Computed values

one Cr atom on free-standing monolayer 1H-MoSe2 with a vacancy of one Mo and three of its Se neighbours (cut from the upper face); rev-vdW-DF2 on r²SCAN+rVV10 geometries (remark: the same calculation in r2SCAN+rVV10 missed its lab check); Eb at the lowest-energy site, relative to the free atom (positive = bound): 4.45 eV; transition-state energy relative to the isolated atom, for passage through the sheet: -3.40 eV; energy of the lowest-energy site referenced to the adatom on the pristine sheet: -3.31 eV; ETS for penetration vs. adatom on the pristine sheet: -2.25 eV
Cu (Fm-3m, cubic), In_Cu–Rh_Cu defect pair, 108-site supercell, pair separation 3.55 Å, lattice-site separation 3.57 Å, 4 common host neighbors; r²SCAN (remark: this method missed its lab check on indium's pairs in Cu and Ag); pair binding energy (positive when binding is favorable): 0.048 eV
Fe/InSe monolayer with one upper-face Se monovacancy (one Fe atom, no substrate); r²SCAN+rVV10 (remark: this method missed its lab check); Eb at the lowest-energy site, relative to the free atom (positive = bound): 3.92 eV; transition-state energy relative to the isolated atom, for passage through the sheet: -1.90 eV; formation energy at the most stable site, referenced to bulk Fe: 0.97 eV; saddle-point energy for Fe permeation through the sheet, relative to bulk Fe: 2.99 eV; energy of the lowest-energy site referenced to the adatom on the pristine sheet: -2.21 eV; ETS for penetration vs. adatom on the pristine sheet: -0.19 eV
one Cu atom on free-standing monolayer 1H-MoS2 with three empty S columns about one ring; rev-vdW-DF2 on r²SCAN+rVV10 geometries (remark: the same calculation in r2SCAN+rVV10 missed its lab check); Eb at the lowest-energy site, relative to the free atom (positive = bound): 3.77 eV; transition-state energy relative to the isolated atom, for passage through the sheet: -2.46 eV; energy of the lowest-energy site referenced to the adatom on the pristine sheet: -2.41 eV; ETS for penetration vs. adatom on the pristine sheet: -1.11 eV